We ran one-shot HSE06 on r²SCAN+rVV10 orbitals and geometries on a free-standing (111) film of 3 cation layers cut from polar orthorhombic (Pca21) ZrO2 (polar axis c, with 4 × (O replaced by 2 F) on each face per 46 Å² cell) (remark: not checked against measurements; includes the effect of the field from its faces' net charge; it may have no barrier to the lower form; only metastable) and found that its surface excess energy per unit area, averaged over the top and bottom surfaces and referenced to the crystal and free HF and H2O at 0 K is -0.892 J m⁻², its energy above the monoclinic bulk (space group P21/c), with HF and H2O referenced to the free molecules at 0 K is -362.0 meV per cation and its total-energy change per oxygen atom of the bare film replaced by 2 F, with uptake of HF and release of H2O (exothermic if negative) is -1.488 eV. We ran r²SCAN+rVV10 on a free-standing (001) film of 6 cation layers cut from polar orthorhombic (Pca21) Hf0.5Zr0.5O2 (polar axis c, Hf and Zr in alternate planes, with 2 HF taken up on each face per 26 Å² cell, faces named by its polarization as cut) (remark: not checked against measurements; the film left that phase as it relaxed, and what it became depends on the search) and found that its surface excess energy per unit area relative to the parent crystal and gaseous HF at 0 K, averaged over both sides is -1.012 J m⁻² and its total energy referenced to the bulk monoclinic (P21/c) crystal and isolated HF molecules at T = 0 K is -239.2 meV per cation. When a free-standing (100) film of 4 cation layers cut from cubic (Fm-3m) HfO2 (bare) is calculated with one-shot HSE06 on r²SCAN+rVV10 orbitals and geometries (remark: not checked against measurements; the film left that phase as it relaxed, and what it became depends on the search), the surface excess energy per unit area relative to the parent crystal, averaged over both sides is 0.996 J m⁻² and the relative energy ΔE referenced to monoclinic P21/c bulk is 632.8 meV per cation.